First-principles data

Within RPBE, substitutional Ru (Ni site) at the (111) twin boundary of NiSi in the MnP structure (solute coverage of 0.88 nm⁻²) (remark: not checked against measurements) is found to have an E_seg (best site, relative to the matching site in bulk NiSi, negative if bound) of -0.24 eV.